Simulation summary

RhPt4Cu7 in P-3m1, Ag dopant on a Pt site (Ag_Pt) (site 1 of 2), 6.25% Ag doping / HSE06 / mean density of states in a window of roughly ±0.4 eV centred on EF: 0.381 states/eV per atom
Cs2VF4(001) slab in I4/mmm, 7.3 Å thin film / HSE06 (remark: not the ground state) / maximum local spin moment: 2.433 μ_B